Computed values

Within RPBE, B2 ScPt [Pm-3m] (remark: the lattice has imaginary phonons at 295 K in one or more functionals) is found to have a cell parameter a of 3.331 Å. Experiment gives ScPt (Pm-3m) a = 3.27 Å (CsCl type).

the reaction SiH2SiH2* → 2 SiH2* on Si-terminated PtSi(011) (axes b < a < c) was studied in rev-vdW-DF2 (remark: this method missed its lab check), where its reaction barrier measured from the adsorbed reactant equals 1.03 eV.

Within rev-vdW-DF2, an ordered monolayer of the phosphonic acid C12H27O3P (R-PO(OH)2 → RPO3H* + H*, R = dodecyl, H* on a surface anion) on bare wurtzite ZnO(10-10) (2.98 molecules per nm², 1 per cell) (remark: protons moved, so the layer isn't quite the equation's product) is found to have a number of gauche defects in the tails of 0 per cell, a ⟨N_bonds⟩ (molecule–surface) of 2 per molecule and a mean O_ads–Zn_surf bond length of 1.92 Å.

the gas-phase dissociative ionization e⁻ + ZrOCl → ZrO⁺ + Cl + 2 e⁻ was studied in B2GP-PLYP-D3(BJ)//ωB97X-D3(BJ) (remark: not checked against measurements), where its thermochemical onset at 0 K equals 11.61 eV.